Calculated properties

1. OH-terminated amorphous Al$_2$O$_3$ (7.2 OH nm⁻²), C atom (in a molecule with no bond to the surface; bonded to H, 2 C and Ru; C-C 1.41 to 1.42 Å, C-Ru 2.25 Å; one of 6 alike) of intact adsorbed (benzene)(1,3-cyclohexadiene)ruthenium, coverage 0.90 per nm²: r2SCAN on r2SCAN+rVV10 geometries (remark: one small patch, and a learned potential made the glass; the surface is metastable, as it has a lower form) Bader charge of C (ground state) -0.12 e, Bader charge of C (with the core hole, counting its charge) -1.26 e, adsorbate's gain of Bader electrons with the core hole (which overstates the charge transfer) 0.06, range of the initial-state C 1s shifts over the like atoms (highest less lowest) 0.19 eV
2. bilayer of GaSe-type GaInSe2 (Se-Ga-In-Se from the bottom) in AbbA CaaC stacking, sites lettered from the bottom, anions in capitals: r2SCAN+rVV10 (remark: not checked against measurements) valence band maximum relative to the vacuum above (at 0.18 of the way from Γ to K) -6.086 eV, share of the valence band maximum on layer 1 from the bottom 34 %, share of the valence band maximum on layer 2 from the bottom 66 %, conduction band minimum relative to the vacuum above (at Γ) -4.611 eV, share of the conduction band minimum on layer 1 from the bottom 70 %, share of the conduction band minimum on layer 2 from the bottom 30 %
3. baddeleyite (zirconium dioxide), Ga-Ga pair (Ga$_{\mathrm{Zr}}$–Ga$_{\mathrm{Zr}}$), charge -1, spin 1/2, about C1 symmetry, nucleus: Ga with 4 O at 1.91 to 1.94 Å, part of the defect, 2.61 Å from the atom with the most spin: hybrid DFT (HSE06) (remark: this charge is never the stable one; the isotropic part lacks core polarization) isotropic ⁶⁹Ga hyperfine coupling a -46.7 MHz, axial ⁶⁹Ga hyperfine coupling b (A∥ = a + 2b) -1.01 MHz
4. F on O's site in amorphous In-Zn oxide (In:Zn = 1:2), mean over sites: HSE06 (relaxed in HSE06) + transition-state theory with r2SCAN prefactors (remark: a learned potential made the glass; not checked against measurements; a lower hop is often missed; one hop doesn't show how mobile it is) log10 of the lowest-barrier hop's rate per second (charge +1, F moves to another place, at 100 °C) -2.9, log10 of the lowest-barrier hop's rate per second (charge +1, F moves to another place, at 250 °C) 1.7, log10 of the lowest-barrier hop's rate per second (charge +1, F moves to another place, at 400 °C) 4.3
5. ordered In$_{0.25}$Al$_{0.75}$P (space group P$\bar{4}$3m, No. 215), C substitutional on Al (C$_{\mathrm{Al}}$), an ordered alloy: G0W0@r2SCAN + r2SCAN relaxation energies (remark: the host's gap may be too narrow; not converged with the cell's size; not checked against measurements) transition level above valence band (+1/0) 1.70 eV, transition level above valence band (0/-1) 1.93 eV
6. GaF$_3$(01$\bar{1}$2) surface at a six-coordinate site, reaction Ga(OCH3)* + F* + CH3OH(g) → Ga(OCH3)2* + HF(g) at a top Ga atom (originally bonded to 6 F), 2.01 nm² cell: ωB97M-V//r2SCAN+rVV10 (remark: not checked against measurements; a state may be metastable) reaction energy of the ligand's uptake -0.09 eV
7. Rh thermal ALD on Rh(111) with CpRh(cod) as precursor and HCOOH as co-reactant, doses: 10 Pa for 2 s then 100 Pa for 10 s, with 5 s purges, cod: 1,5-cyclooctadiene: a mean-field microkinetic model on rev-vdW-DF2 (worse than guessing on published processes) (remark: this model missed its lab check; the model has no sink for the precursor's carbon, so any that stays limits growth; no growth of Rh, with solid C favoured; that may be false, as this functional puts deposition too far uphill) net Rh growth per cycle (400 °C) 0.025 atoms/nm²
8. reaction Ru(acac)3* → Ru(acac)2* + acac* on Al-terminated RuAl(100) precovered with 4.3 C2H5 per nm², 1.61 nm² cell, acac: acetylacetonate: RPBE//rev-vdW-DF2 (remark: a lower path may have been missed; only an estimate, as no saddle converged) energy of the transition state relative to the gas-phase reactant 6.32 eV
9. disilicon dinitride oxide (space group Cmc2$_1$, No. 36), Cr substitutional on Si (Cr$_{\mathrm{Si}}$), charge 0, spin 1, about C1 symmetry, nucleus: N with 2 Si at 1.71 to 1.72 Å and 1 Cr at 1.82 Å, 1.82 Å from the atom with the most spin: hybrid DFT (HSE06) net p spin on the atom (in its PAW sphere) -0.018 electrons
10. bare (101) surface of anatase TiO$_2$, C atom (bonded to O and 2 C; one of 2 alike) of intact adsorbed acetylacetone (enol), coverage 0.86 per nm²: r2SCAN ΔSCF on r2SCAN+rVV10 geometries (remark: less sure, as electrons probably drifted into a level that the hole pulls down) core-level C 1s binding energy (from the vacuum level of the adsorbate-free surface, calibrated to one measured line) 293.17 eV
11. amorphous mixed oxide of indium, gallium and zinc in the atomic proportions 2:1:3, Zn atom (bonded to 4 O; 2.81 Å from the defect) at an O vacancy (charge +2; the missing O was bonded to 3 In and 1 Zn; nearest metals In at 2.1 Å, In at 2.4 Å, In at 2.7 Å, Zn at 2.8 Å and Zn at 3.4 Å): DFT (r2SCAN) (remark: not checked against measurements; a learned potential made the glass; includes a lasting rearrangement of the glass; without the cell's charged background, about 0.2 eV higher per unit of positive charge; with the core hole its sign may differ) initial-state Zn 1s binding-energy shift (relative to its element's mean in the defect-free film) 0.17 eV, initial-state Zn 1s binding-energy shift (relative to the same atom without the defect) -0.13 eV
12. V_O with 2 N substituted for 2 adjacent O near the amorphous SiO$_2$/amorphous InGaZnO$_4$ interface (model 2), 2.3 Å into the amorphous InGaZnO4 from interface 1: hybrid DFT (HSE06) (remark: one site in one model; involves a charge at which two N have bonded as N2 or its anion; the defect moves or rebonds away from this site; its depth differs with its charge) net spin moment (charge state +6) 0.00 μB
13. amorphous GaZnO_x (Ga/Zn = 2/1), O atom (bonded to 2 Ga and 1 Zn; 1.74 Å from the defect) at interstitial H (charge -1; as a hydroxyl; nearest metals Zn at 2.4 Å, Ga at 2.4 Å, Ga at 2.4 Å, Zn at 2.5 Å and Ga at 2.6 Å): DFT (r2SCAN) (remark: such values missed their lab check; a learned potential made the glass; metals trap two of the electrons; includes a lasting rearrangement of the glass; the sign means little, as η is near 1) quadrupole coupling C_Q of ¹⁷O -3.93 MHz, field-gradient asymmetry η 0.98
14. aqueous complexation reaction [Ge(OH)$_6$]²⁻ + C$_3$H$_6$O$_3$ = [Ge(C$_3$H$_4$O$_3$)(OH)$_4$]²⁻ + 2 H$_2$O, ligand, in any protonation state: L-lactate: DLPNO-CCSD(T)/CBS//B3LYP-D4 plus ωB97M-V/SMD solvation with no outer waters (remark: not checked against measurements, and ωB97M-V/SMD's mean absolute error on binding constants is 9.3 log units) log10 of the equilibrium constant at 25 °C 15.5
15. cubic yttria (space group Ia$\bar{3}$, No. 206), Fe substitutional on Y (Fe$_{\mathrm{Y}}$), charge +1, spin 2, on the Y site with 6 O at a mean 2.28 Å, about Ci symmetry, nucleus: Y with 6 O at 2.25 to 2.43 Å, 3.48 Å from the atom with the most spin, mean of 2 alike: r2SCAN on HSE06 geometries net spin on the atom (in its Voronoi cell) 0.003 electrons
16. bare Ir(111), ordered monolayer of the thiol C11H22S (R-SH → RS* + ½ H2, R = undec-10-enyl), 5.24 molecules per nm², 1 per cell: optB88-vdW on rev-vdW-DF2 geometries (remark: not checked against measurements; a thicker slab probably binds a little more strongly) reaction energy per molecule (from the uncoated surface and the gas, negative if favourable) -2.64 eV